Relaxed structures from a DFT study of O on Si's site at the double Shockley stacking fault (6,2) on (0001) in SiC (P63mc); 4H polytype

They can include metastable forms, forms that only their symmetry keeps from distorting, and reference structures, such as a clean host or a free molecule. Many lattices were held, and may come from another functional. Learned potentials proposed many of the starting structures, and made any amorphous part.

A periodic cell with the fault and a point defect at one site (144 C, 1 O and 143 Si atoms), relaxed in r2SCAN:
288
Lattice="9.2277 -5.3276 0 0 10.6552 0 -1.538 0.8879 30.1994" pbc="T T T"
Si 4.633 -2.653 0.008
Si 7.706 -2.654 0.014
Si 3.099 0.016 0.001
Si 6.172 0.011 0.008
Si 1.563 2.677 0.001
Si 4.633 2.675 0.008
Si 7.713 2.679 0.02
Si 0.018 5.339 0.008
Si 3.095 5.34 0.008
Si 6.176 5.341 0.02
Si 1.554 8.001 0.014
Si 0.068 0.04 0.073
C 3.253 -0.094 1.827
C 1.545 2.866 1.827
C 4.631 -2.672 1.893
C 7.692 -2.658 1.9
C 6.174 0.011 1.893
C 4.632 2.675 1.892
C 7.703 2.679 1.904
C 0.001 5.347 1.893
C 3.095 5.342 1.893
C 6.171 5.332 1.904
C 1.543 7.991 1.9
C 0.031 0.018 2.032
Si 6.152 -1.767 2.524
Si 4.62 0.905 2.522
Si 7.697 0.9 2.528
Si -0.007 3.562 2.52
Si 3.093 3.55 2.522
Si 6.161 3.558 2.531
Si 1.546 6.212 2.524
Si 4.627 6.217 2.528
Si 3.081 8.869 2.521
Si 7.681 -4.417 2.564
Si 0.015 8.861 2.564
O 1.267 0.732 2.736
C 6.132 -1.782 4.417
C 1.431 0.827 4.35
C 4.59 0.882 4.409
C 7.669 0.878 4.42
C 3.059 3.535 4.409
C 6.137 3.544 4.424
C -0.029 3.551 4.407
C 1.523 6.202 4.417
C 4.595 6.203 4.42
C 7.652 6.213 4.442
C -0.022 8.849 4.442
C 3.06 8.855 4.408
Si 7.667 -2.665 5.049
Si 3.042 -0.023 4.977
Si 6.128 -0.008 5.038
Si 1.501 2.647 4.977
Si 4.594 2.653 5.04
Si -0.019 5.321 5.039
Si 3.057 5.312 5.038
Si 1.525 7.973 5.049
Si 4.598 7.979 5.039
Si 7.666 2.644 5.053
Si 6.122 5.317 5.053
Si -0.066 10.618 5.06
C 7.669 -2.67 6.931
C 3.038 -0.006 6.887
C 6.129 -0.009 6.924
C 1.514 2.635 6.886
C 4.594 2.653 6.925
C 7.668 2.65 6.936
C -0.021 5.316 6.925
C 3.056 5.313 6.924
C 6.129 5.316 6.936
C 1.521 7.977 6.931
C 4.593 7.98 6.925
C -0.027 10.64 6.934
Si 4.586 -0.895 7.541
Si 3.052 1.762 7.539
Si 1.517 4.42 7.541
Si 7.668 -0.896 7.559
Si -0.021 1.765 7.552
Si 6.129 1.764 7.561
Si 4.592 4.427 7.561
Si 7.664 4.425 7.568
Si -0.018 7.091 7.561
Si 3.057 7.089 7.559
Si 6.131 7.095 7.561
Si 1.517 9.756 7.552
C 4.591 -0.895 9.439
C -0.017 1.767 9.446
C 3.056 1.765 9.438
C 1.52 4.424 9.439
C 1.521 9.758 9.446
C 7.671 -0.896 9.45
C 6.134 1.767 9.452
C 4.596 4.43 9.452
C 7.671 4.43 9.456
C -0.016 7.094 9.452
C 3.059 7.092 9.45
C 6.134 7.095 9.452
Si 7.674 -2.672 10.075
Si 3.058 -0.008 10.071
Si 6.132 -0.009 10.073
Si 1.522 2.653 10.071
Si 4.595 2.653 10.073
Si 7.673 2.653 10.078
Si -0.016 5.317 10.073
Si 3.058 5.316 10.073
Si 6.134 5.319 10.078
Si 1.522 7.983 10.075
Si 4.596 7.984 10.073
Si -0.016 10.647 10.074
C 7.678 -2.671 11.962
C 3.063 -0.006 11.959
C 6.138 -0.008 11.961
C 1.526 2.656 11.959
C 4.6 2.656 11.961
C 7.677 2.656 11.964
C -0.012 5.32 11.961
C 3.062 5.32 11.961
C 6.138 5.321 11.964
C 1.525 7.985 11.962
C 4.601 7.986 11.961
C -0.012 10.649 11.962
Si 6.14 -1.782 12.589
Si 1.526 0.882 12.589
Si 4.601 0.881 12.59
Si 7.678 0.88 12.589
Si -0.011 3.545 12.589
Si 3.063 3.545 12.589
Si 6.139 3.545 12.59
Si 1.526 6.209 12.589
Si 4.6 6.21 12.589
Si 7.678 6.209 12.59
Si -0.012 8.873 12.59
Si 3.064 8.874 12.589
C 6.144 -1.78 14.477
C 1.531 0.884 14.477
C 4.606 0.884 14.477
C 7.682 0.883 14.477
C -0.007 3.548 14.477
C 3.068 3.548 14.477
C 6.144 3.548 14.478
C 1.53 6.212 14.477
C 4.606 6.212 14.477
C 7.682 6.212 14.478
C -0.008 8.876 14.478
C 3.068 8.876 14.477
Si 4.607 -0.891 15.105
Si 7.683 -0.892 15.105
Si -0.007 1.772 15.105
Si 3.069 1.773 15.105
Si 6.145 1.772 15.105
Si 1.531 4.436 15.105
Si 4.607 4.436 15.105
Si 7.683 4.436 15.105
Si -0.007 7.1 15.105
Si 3.069 7.101 15.105
Si 6.145 7.1 15.105
Si 1.531 9.764 15.105
C 4.612 -0.889 16.993
C 7.688 -0.889 16.993
C -0.002 1.775 16.993
C 3.074 1.775 16.993
C 6.15 1.775 16.993
C 1.536 4.439 16.993
C 4.612 4.439 16.993
C 7.688 4.439 16.993
C -0.002 7.102 16.993
C 3.074 7.103 16.993
C 6.15 7.103 16.993
C 1.536 9.766 16.993
Si 4.613 -2.664 17.621
Si 7.689 -2.664 17.621
Si 3.075 0 17.621
Si 6.151 -0.001 17.621
Si 1.537 2.663 17.621
Si 4.613 2.664 17.621
Si 7.689 2.663 17.621
Si -0.001 5.327 17.621
Si 3.075 5.327 17.621
Si 6.151 5.327 17.62
Si 1.537 7.991 17.621
Si -0.001 10.655 17.621
C 4.617 -2.662 19.509
C 7.693 -2.662 19.509
C 0.004 0.002 19.509
C 3.08 0.002 19.509
C 6.156 0.002 19.509
C 1.542 2.666 19.509
C 4.618 2.666 19.509
C 7.693 2.666 19.509
C 0.004 5.33 19.509
C 3.08 5.33 19.509
C 6.155 5.33 19.508
C 1.542 7.993 19.509
Si 7.694 -4.437 20.136
Si 3.08 -1.774 20.136
Si 6.156 -1.774 20.136
Si 1.542 0.89 20.136
Si 4.619 0.891 20.136
Si 7.694 0.891 20.136
Si 0.004 3.554 20.136
Si 3.08 3.554 20.136
Si 6.156 3.554 20.136
Si 1.542 6.218 20.136
Si 4.619 6.218 20.136
Si 0.004 8.882 20.136
C 7.699 -4.435 22.023
C 3.085 -1.771 22.023
C 6.161 -1.771 22.023
C 1.547 0.893 22.023
C 4.623 0.893 22.023
C 7.699 0.894 22.023
C 0.009 3.557 22.023
C 3.085 3.557 22.023
C 6.161 3.558 22.023
C 1.547 6.221 22.023
C 4.623 6.22 22.023
C 0.009 8.885 22.023
Si 6.162 -3.547 22.656
Si 1.548 -0.883 22.655
Si 4.624 -0.883 22.655
Si 7.699 -0.882 22.655
Si 0.009 1.781 22.655
Si 3.085 1.781 22.655
Si 6.161 1.783 22.656
Si 1.547 4.445 22.655
Si 4.624 4.445 22.656
Si 7.699 4.446 22.656
Si 0.01 7.109 22.656
Si 3.087 7.108 22.656
C 1.552 -0.88 24.548
C 4.629 -0.88 24.549
C 7.703 -0.879 24.548
C 0.014 1.784 24.548
C 3.089 1.784 24.548
C 6.166 1.788 24.549
C 1.552 4.448 24.548
C 4.628 4.448 24.549
C 0.015 7.113 24.549
C 3.093 7.11 24.549
C 6.167 -3.544 24.55
C 7.704 4.449 24.55
Si 7.705 -4.431 25.177
Si 3.091 -1.769 25.172
Si 6.167 -1.768 25.175
Si 1.552 0.896 25.174
Si 4.629 0.898 25.172
Si 7.704 0.898 25.172
Si 0.013 3.56 25.173
Si 3.091 3.56 25.173
Si 6.166 3.564 25.179
Si 1.554 6.224 25.172
Si 4.632 6.222 25.179
Si 0.015 8.889 25.175
C 7.711 -4.427 27.065
C 3.095 -1.768 27.057
C 6.171 -1.767 27.063
C 1.556 0.898 27.06
C 4.635 0.901 27.057
C 7.706 0.901 27.057
C 0.017 3.563 27.06
C 3.095 3.563 27.059
C 6.171 3.57 27.07
C 1.56 6.228 27.057
C 4.639 6.224 27.07
C 0.018 8.892 27.063
Si 4.633 -2.654 27.695
Si 7.71 -2.655 27.7
Si 0.018 0.013 27.699
Si 3.098 0.01 27.684
Si 6.171 0.01 27.692
Si 1.558 2.676 27.689
Si 4.633 2.677 27.694
Si 7.708 2.676 27.695
Si 0.019 5.343 27.684
Si 3.097 5.339 27.694
Si 6.183 5.346 27.716
Si 1.556 8.003 27.692
C 4.634 -2.655 29.585
C 7.713 -2.65 29.597
C 0.023 0.014 29.597
C 3.106 0.007 29.569
C 6.172 0.009 29.584
C 1.559 2.677 29.576
C 4.637 2.68 29.586
C 7.707 2.677 29.585
C 3.101 5.34 29.586
C 0.021 5.351 29.569
C 6.199 5.356 29.631
C 1.556 8.005 29.584

A periodic cell with the fault and a point defect at one site (144 C, 1 O and 143 Si atoms), relaxed in r2SCAN:
288
Lattice="9.2277 -5.3276 0 0 10.6552 0 -1.538 0.8879 30.1994" pbc="T T T"
Si 7.681 -2.658 -0.002
Si 3.081 -0.002 0.005
Si 6.153 0.003 0.007
Si 4.612 2.661 0.008
Si 7.697 2.673 0.008
Si 0 5.327 0.005
Si 3.072 5.317 0.008
Si 6.153 5.329 0.005
Si 1.539 7.995 0.008
Si 4.612 7.989 0.007
C 3.243 -0.097 1.835
C 7.66 -2.646 1.887
C 6.173 0.015 1.894
C 0.02 0.132 1.861
C 1.434 2.582 1.86
C 4.612 2.657 1.894
C 7.72 2.71 1.895
C 0.005 5.324 1.892
C 3.051 5.279 1.895
C 6.157 5.325 1.892
C 1.543 7.997 1.894
C 4.611 7.966 1.894
O 1.268 1.043 2.304
Si 7.671 -4.402 2.533
Si 6.135 -1.766 2.525
Si 4.619 0.89 2.535
Si 7.708 0.91 2.527
Si -0.042 3.549 2.533
Si 3.044 3.473 2.536
Si 6.154 3.557 2.527
Si 1.535 6.212 2.527
Si 4.604 6.189 2.527
Si 0.053 8.947 2.536
Si 3.077 8.874 2.535
C 7.683 -4.434 4.42
C 6.15 -1.775 4.419
C 4.624 0.887 4.421
C 7.694 0.895 4.418
C 3.068 3.541 4.42
C -0.008 3.554 4.42
C 6.149 3.552 4.419
C 1.536 6.217 4.419
C 4.61 6.208 4.418
C 0.005 8.891 4.42
C 3.081 8.871 4.421
C 1.539 0.887 4.622
Si 3.086 -0.006 5.025
Si 6.156 0.001 5.044
Si 4.612 2.659 5.046
Si 7.691 2.669 5.041
Si -0.001 5.332 5.045
Si 3.072 5.323 5.04
Si 6.148 5.326 5.045
Si 1.541 7.995 5.046
Si 4.614 7.987 5.044
Si 7.686 -2.662 5.05
Si 1.531 2.671 5.052
Si -0.01 10.658 5.052
C 7.688 -2.663 6.934
C 3.082 -0.004 6.935
C 6.154 0 6.931
C 1.533 2.674 6.946
C 4.611 2.664 6.931
C 7.688 2.666 6.929
C -0.001 5.33 6.931
C 3.073 5.327 6.928
C 6.149 5.327 6.931
C 1.536 7.993 6.931
C 4.615 7.989 6.931
C -0.012 10.654 6.947
Si 1.537 -0.885 7.561
Si 4.617 -0.89 7.564
Si 7.69 -0.887 7.564
Si -0.003 1.777 7.568
Si 3.073 1.774 7.561
Si 6.151 1.776 7.561
Si 1.536 4.446 7.569
Si 4.611 4.44 7.562
Si 7.683 4.438 7.569
Si -0.002 7.106 7.562
Si 3.075 7.104 7.561
Si 6.15 7.103 7.564
C 6.151 -3.552 9.457
C 1.537 -0.887 9.455
C 4.615 -0.889 9.457
C 7.69 -0.887 9.456
C -0.002 1.777 9.459
C 3.074 1.776 9.455
C 6.151 1.776 9.454
C 1.537 4.444 9.46
C 4.611 4.44 9.455
C 7.685 4.439 9.46
C -0.002 7.105 9.455
C 3.075 7.104 9.454
Si 4.613 -2.664 10.081
Si 7.688 -2.663 10.082
Si 3.075 0 10.079
Si 6.151 0 10.08
Si 1.537 2.665 10.08
Si 4.612 2.664 10.079
Si 7.687 2.664 10.081
Si -0.002 5.33 10.082
Si 3.075 5.329 10.082
Si 6.149 5.328 10.082
Si 1.537 7.993 10.079
Si -0.002 10.655 10.08
C 4.613 -2.663 11.967
C 7.689 -2.663 11.968
C -0.001 0 11.967
C 3.075 0.001 11.966
C 6.151 0.001 11.967
C 1.537 2.665 11.967
C 4.613 2.664 11.966
C 7.689 2.664 11.968
C -0.001 5.329 11.968
C 3.076 5.329 11.968
C 6.15 5.328 11.968
C 1.537 7.992 11.966
Si 7.689 -4.439 12.594
Si 3.075 -1.775 12.593
Si 6.151 -1.775 12.594
Si 1.537 0.888 12.593
Si 4.613 0.888 12.593
Si 7.689 0.889 12.595
Si -0.001 3.553 12.594
Si 3.075 3.552 12.593
Si 6.151 3.552 12.594
Si 1.537 6.216 12.594
Si 4.613 6.216 12.594
Si -0.001 8.88 12.593
C 7.689 -4.439 14.481
C 3.075 -1.775 14.481
C 6.151 -1.775 14.48
C 1.538 0.889 14.48
C 4.613 0.889 14.48
C 7.689 0.889 14.481
C 0 3.553 14.481
C 3.076 3.553 14.481
C 6.151 3.552 14.481
C 1.538 6.217 14.481
C 4.613 6.217 14.481
C 0 8.88 14.48
Si 6.151 -3.551 15.107
Si 1.537 -0.887 15.106
Si 4.614 -0.887 15.106
Si 7.689 -0.887 15.107
Si 0 1.777 15.106
Si 3.075 1.777 15.106
Si 6.151 1.777 15.107
Si 1.538 4.441 15.107
Si 4.614 4.441 15.107
Si 7.689 4.44 15.106
Si 0 7.104 15.107
Si 3.075 7.105 15.107
C 6.152 -3.551 16.994
C 1.538 -0.887 16.994
C 4.614 -0.887 16.994
C 7.69 -0.887 16.994
C 0 1.777 16.994
C 3.076 1.777 16.994
C 6.152 1.777 16.994
C 1.538 4.441 16.994
C 4.614 4.441 16.994
C 7.69 4.44 16.994
C 0 7.104 16.994
C 3.076 7.104 16.994
Si 4.614 -2.663 17.62
Si 7.69 -2.663 17.62
Si 0 0.001 17.62
Si 3.076 0.001 17.62
Si 6.152 0.001 17.62
Si 1.538 2.665 17.62
Si 4.614 2.665 17.62
Si 7.69 2.665 17.62
Si 0 5.328 17.62
Si 3.076 5.328 17.62
Si 6.152 5.328 17.62
Si 1.538 7.992 17.619
C 4.614 -2.663 19.507
C 7.691 -2.663 19.507
C 0.001 0.001 19.507
C 3.077 0.001 19.507
C 6.153 0.001 19.507
C 1.539 2.665 19.507
C 4.615 2.665 19.507
C 7.69 2.665 19.507
C 0.001 5.329 19.507
C 3.077 5.329 19.507
C 6.153 5.328 19.507
C 1.539 7.992 19.507
Si 7.691 -4.439 20.133
Si 3.076 -1.775 20.132
Si 6.152 -1.775 20.133
Si 1.539 0.889 20.132
Si 4.615 0.889 20.133
Si 7.691 0.889 20.133
Si 0.001 3.553 20.133
Si 3.077 3.553 20.133
Si 6.152 3.553 20.133
Si 1.539 6.216 20.132
Si 4.615 6.216 20.133
Si 0.001 8.88 20.132
C 7.691 -4.439 22.019
C 3.076 -1.775 22.019
C 6.152 -1.775 22.019
C 1.539 0.889 22.019
C 4.615 0.889 22.019
C 7.691 0.889 22.019
C 0.001 3.553 22.019
C 3.077 3.553 22.019
C 6.153 3.553 22.019
C 1.539 6.216 22.019
C 4.615 6.216 22.019
C 0.001 8.88 22.019
Si 6.153 -3.551 22.649
Si 1.539 -0.887 22.65
Si 4.614 -0.887 22.649
Si 7.691 -0.887 22.65
Si 0.001 1.777 22.649
Si 3.077 1.777 22.65
Si 1.539 4.441 22.65
Si 7.691 4.44 22.65
Si 6.153 1.777 22.65
Si 4.615 4.44 22.651
Si 0.001 7.104 22.65
Si 3.077 7.104 22.65
C 6.152 -3.551 24.542
C 1.538 -0.888 24.542
C 4.613 -0.886 24.541
C 7.69 -0.887 24.542
C 0.001 1.776 24.541
C 3.077 1.777 24.542
C 6.153 1.777 24.543
C 1.54 4.441 24.542
C 4.615 4.44 24.544
C 7.691 4.439 24.542
C 0.001 7.104 24.543
C 3.076 7.104 24.543
Si 7.691 -4.44 25.163
Si 3.076 -1.776 25.166
Si 6.15 -1.774 25.163
Si 1.539 0.888 25.165
Si 4.615 0.89 25.166
Si 7.691 0.889 25.167
Si 0.002 3.553 25.163
Si 3.077 3.552 25.168
Si 6.153 3.553 25.168
Si 1.539 6.216 25.168
Si 4.615 6.216 25.167
Si 0.001 8.88 25.168
C 7.691 -4.44 27.048
C 6.148 -1.773 27.046
C 0.002 3.552 27.048
C 1.541 0.887 27.051
C 4.616 0.891 27.052
C 7.691 0.889 27.054
C 3.077 3.552 27.055
C 6.154 3.553 27.056
C 1.539 6.215 27.056
C 4.615 6.215 27.054
C 0.001 8.879 27.055
C 3.075 8.877 27.052
Si 4.613 -2.663 27.684
Si 7.685 -2.66 27.665
Si 0.003 0.001 27.683
Si 3.081 -0.002 27.682
Si 6.152 0.002 27.684
Si 1.539 2.662 27.683
Si 4.616 2.665 27.689
Si 7.691 2.664 27.689
Si 0 5.326 27.684
Si 3.077 5.327 27.688
Si 6.154 5.329 27.684
Si 1.538 7.99 27.689
C 7.676 -2.656 29.547
C 0.002 0.004 29.577
C 3.086 -0.005 29.567
C 6.152 0.004 29.576
C 1.536 2.66 29.576
C 4.617 2.669 29.584
C 7.692 2.665 29.582
C -0.003 5.321 29.581
C 3.077 5.326 29.582
C 6.157 5.334 29.581
C 1.536 7.987 29.584
C 4.611 7.99 29.576
Si -1.53 0.912 30.172
Si -0.016 3.533 30.171

A periodic cell with the fault and a point defect at one site (144 C, 1 O and 143 Si atoms), relaxed in r2SCAN:
288
Lattice="9.2277 -5.3276 0 0 10.6552 0 -1.538 0.8879 30.1994" pbc="T T T"
Si 4.604 -2.658 0.008
Si 7.673 -2.661 -0.001
Si 3.086 0.026 0.042
Si 6.137 0.002 0.009
Si 9.219 -0.005 0.005
Si 1.543 2.675 0.01
Si 4.614 2.675 0.005
Si 7.683 2.655 0.01
Si 3.067 5.34 0.009
Si 6.142 5.341 -0.001
Si 1.521 7.971 0.042
O 0.261 -0.15 0.233
C 0.112 -0.064 1.82
C 4.628 -2.671 1.893
C 7.707 -2.675 1.88
C 3.117 -0.003 1.913
C 6.17 -0.011 1.896
C 1.558 2.658 1.893
C 4.633 2.659 1.894
C 7.705 2.65 1.893
C 0.014 5.315 1.894
C 3.095 5.319 1.896
C 6.17 5.319 1.88
C 1.561 7.959 1.913
Si 7.734 -4.464 2.442
Si 3.096 -1.787 2.532
Si 6.169 -1.79 2.523
Si 1.591 0.887 2.518
Si 4.646 0.885 2.534
Si 7.707 0.874 2.525
Si 0.017 3.539 2.518
Si 3.097 3.545 2.525
Si 6.172 3.545 2.518
Si 1.557 6.19 2.534
Si 4.635 6.209 2.523
Si 0.028 8.834 2.518
C 7.731 -4.463 4.365
C 3.095 -1.786 4.421
C 6.172 -1.789 4.414
C 1.557 0.877 4.409
C 4.637 0.88 4.423
C 7.709 0.877 4.417
C 0.019 3.542 4.411
C 3.095 3.542 4.417
C 6.17 3.541 4.411
C 1.557 6.201 4.423
C 4.636 6.206 4.414
C 0.02 8.869 4.409
Si 4.634 -2.675 5.041
Si 7.714 -2.683 5.021
Si 0.023 -0.013 5.031
Si 3.097 -0.009 5.041
Si 6.173 -0.012 5.043
Si 1.556 2.655 5.037
Si 4.633 2.656 5.042
Si 7.706 2.654 5.037
Si 0.018 5.316 5.042
Si 3.098 5.317 5.043
Si 6.181 5.317 5.021
Si 1.557 7.979 5.041
C 4.63 -2.672 6.926
C 7.706 -2.679 6.913
C 0.017 -0.009 6.919
C 3.091 -0.007 6.926
C 6.169 -0.01 6.927
C 1.554 2.655 6.924
C 4.631 2.656 6.927
C 7.706 2.656 6.924
C 0.016 5.317 6.927
C 3.094 5.319 6.927
C 6.174 5.322 6.913
C 1.553 7.983 6.926
Si 6.169 -3.561 7.553
Si 1.553 -0.896 7.557
Si 4.629 -0.896 7.558
Si 7.706 -0.901 7.554
Si 0.015 1.766 7.554
Si 3.092 1.769 7.558
Si 6.168 1.767 7.558
Si 1.554 4.431 7.558
Si 4.633 4.434 7.554
Si 7.706 4.432 7.554
Si 0.015 7.094 7.558
Si 3.091 7.096 7.559
C 6.164 -3.558 9.447
C 1.549 -0.894 9.449
C 7.702 -0.897 9.448
C 0.012 1.769 9.448
C 4.628 4.435 9.448
C 7.702 4.434 9.448
C 4.625 -0.894 9.45
C 3.088 1.77 9.45
C 6.165 1.769 9.45
C 1.551 4.433 9.45
C 0.012 7.097 9.45
C 3.087 7.098 9.45
Si 4.626 -2.67 10.075
Si 7.701 -2.671 10.075
Si 0.011 -0.006 10.075
Si 3.087 -0.006 10.076
Si 6.164 -0.007 10.075
Si 1.549 2.658 10.076
Si 4.626 2.659 10.075
Si 7.701 2.658 10.076
Si 0.011 5.321 10.075
Si 3.088 5.322 10.075
Si 6.164 5.322 10.075
Si 1.549 7.986 10.076
C 4.621 -2.667 11.962
C 7.697 -2.668 11.962
C 0.007 -0.004 11.962
C 3.083 -0.003 11.963
C 6.16 -0.004 11.962
C 1.545 2.66 11.963
C 4.622 2.661 11.962
C 7.697 2.661 11.963
C 0.007 5.324 11.962
C 3.084 5.324 11.962
C 6.16 5.324 11.963
C 1.545 7.988 11.963
Si 7.697 -4.443 12.591
Si 3.083 -1.779 12.591
Si 6.159 -1.779 12.591
Si 1.544 0.885 12.591
Si 4.621 0.885 12.591
Si 7.696 0.885 12.591
Si 0.007 3.548 12.591
Si 3.083 3.549 12.591
Si 6.159 3.549 12.591
Si 1.545 6.212 12.591
Si 4.621 6.213 12.591
Si 0.007 8.876 12.591
C 7.692 -4.44 14.479
C 3.078 -1.777 14.479
C 6.154 -1.776 14.478
C 1.541 0.887 14.479
C 4.617 0.887 14.478
C 7.692 0.887 14.479
C 0.003 3.551 14.479
C 3.079 3.551 14.479
C 6.154 3.551 14.478
C 1.54 6.215 14.478
C 4.616 6.215 14.478
C 0.003 8.879 14.478
Si 6.154 -3.552 15.106
Si 1.54 -0.888 15.107
Si 4.616 -0.888 15.106
Si 7.692 -0.888 15.106
Si 0.002 1.776 15.106
Si 3.078 1.776 15.106
Si 6.154 1.776 15.106
Si 1.54 4.439 15.106
Si 4.616 4.44 15.106
Si 7.692 4.439 15.107
Si 0.002 7.103 15.106
Si 3.078 7.103 15.106
C 6.149 -3.549 16.994
C 1.536 -0.886 16.994
C 4.611 -0.885 16.994
C 7.687 -0.886 16.994
C -0.002 1.778 16.994
C 3.074 1.778 16.994
C 6.149 1.778 16.994
C 1.536 4.442 16.994
C 4.612 4.442 16.994
C 7.688 4.442 16.994
C -0.002 7.105 16.994
C 3.073 7.106 16.994
Si 4.61 -2.661 17.622
Si 7.687 -2.661 17.622
Si -0.003 0.003 17.622
Si 3.073 0.003 17.622
Si 6.149 0.003 17.622
Si 1.535 2.666 17.622
Si 4.611 2.667 17.622
Si 7.687 2.666 17.622
Si -0.003 5.33 17.622
Si 3.073 5.33 17.622
Si 6.149 5.33 17.622
Si 1.535 7.994 17.622
C 4.606 -2.659 19.51
C 7.683 -2.659 19.509
C -0.007 0.005 19.51
C 3.068 0.005 19.51
C 6.144 0.005 19.51
C 1.531 2.668 19.51
C 4.607 2.669 19.51
C 7.683 2.669 19.51
C -0.008 5.332 19.51
C 3.068 5.332 19.51
C 6.145 5.333 19.509
C 1.53 7.996 19.509
Si 7.682 -4.435 20.137
Si 3.067 -1.77 20.137
Si 6.144 -1.77 20.137
Si 1.53 0.893 20.138
Si 4.605 0.894 20.137
Si 7.682 0.894 20.138
Si -0.008 3.557 20.137
Si 3.068 3.556 20.137
Si 6.144 3.557 20.137
Si 1.529 6.221 20.137
Si 4.606 6.221 20.137
Si -0.008 8.885 20.138
C 7.679 -4.433 22.023
C 3.062 -1.768 22.024
C 6.14 -1.768 22.023
C 1.525 0.895 22.026
C 4.6 0.896 22.024
C 7.679 0.896 22.025
C -0.011 3.558 22.025
C 3.064 3.558 22.025
C 6.141 3.559 22.025
C 1.525 6.224 22.024
C 4.602 6.223 22.023
C -0.012 8.888 22.025
Si 6.14 -3.544 22.654
Si 1.524 -0.879 22.66
Si 4.6 -0.88 22.654
Si 7.678 -0.88 22.655
Si -0.012 1.783 22.658
Si 3.06 1.782 22.661
Si 6.139 1.782 22.655
Si 1.526 4.449 22.655
Si 4.601 4.446 22.655
Si 7.678 4.448 22.658
Si -0.013 7.115 22.661
Si 3.063 7.112 22.654
C 6.137 -3.543 24.546
C 4.595 -0.878 24.544
C 7.676 -0.878 24.547
C 6.135 1.782 24.546
C 4.599 4.448 24.547
C 1.525 4.452 24.546
C 3.059 7.115 24.544
C 1.519 -0.877 24.556
C -0.017 1.784 24.552
C 3.053 1.783 24.558
C 7.674 4.451 24.552
C -0.017 7.12 24.558
Si 7.673 -4.429 25.176
Si 3.059 -1.766 25.174
Si 6.133 -1.765 25.167
Si 1.513 0.895 25.192
Si 4.595 0.896 25.174
Si 7.673 0.897 25.175
Si -0.012 3.563 25.171
Si 3.06 3.562 25.175
Si 6.137 3.557 25.171
Si 1.522 6.228 25.174
Si 4.596 6.227 25.167
Si -0.018 8.899 25.191
C 6.126 -1.763 27.046
C 4.59 6.232 27.045
C 7.659 -4.421 27.077
C 3.055 -1.763 27.06
C 1.501 0.894 27.093
C 4.591 0.897 27.059
C 7.672 0.897 27.062
C -0.009 3.562 27.05
C 3.06 3.563 27.062
C 6.138 3.555 27.05
C 1.519 6.232 27.059
C -0.023 8.91 27.093
Si 4.596 -2.653 27.682
Si 7.667 -2.641 27.687
Si 3.053 0.009 27.696
Si 6.132 0.008 27.688
Si 1.522 2.676 27.697
Si 4.6 2.674 27.691
Si 7.672 2.672 27.697
Si -0.015 5.336 27.691
Si 3.059 5.342 27.688
Si 6.121 5.337 27.687
Si 1.518 8.008 27.696
Si -0.062 0.036 27.755
C 7.685 -2.457 29.514
C 5.972 5.23 29.515
C 4.596 -2.653 29.575
C 3.055 0.003 29.588
C 6.129 0.014 29.579
C 1.535 2.673 29.59
C 4.598 2.656 29.583
C 7.681 2.662 29.59
C 0 5.346 29.583
C 3.053 5.341 29.579
C 1.525 8.009 29.587
C -0.037 0.022 29.726
